Simulation summary

DFT-PBEsol run on (101)-oriented alpha-cristobalite SiO2 with 4.9 Q3 Si-OH surface sites per nm², band of the bend of CH bonded to two C (mixed with the motion of the slab's own bonds; the 7th highest in wavenumber of 7 such; one mode per cell) at the reacting site after the step O-H* + SiPh(OMe)3 → O-SiPh(OMe)2* + MeOH, lateral cell size 1.6 nm² (remark: not checked against measurements; the product may have lower forms; less sure, as it couples to atoms that were held; rough, from few k-points) finished: in-plane IR intensity per cell (x + y) = 1.4 km/mol
PBE0-D3(BJ) run on gas-phase reaction Ti(N(CH3)2)2Cl2 → Ti(CH3NCH2)(N(CH3)2)Cl2 + H (remark: not checked against measurements) finished: ΔrH(298 K) = 322.8 kJ/mol, ΔrS at 298 K, 1 bar = 116 J/(mol K)